Computed values

Compound & Space group & Theory & G$_{VRH}$ [GPa] & VRH Young's modulus [GPa] \\
\hline
Au2Cu3NiSn2 & Pm & MACE-MPA-0 (machine-learned potential) & 23.89 & 66.76 \\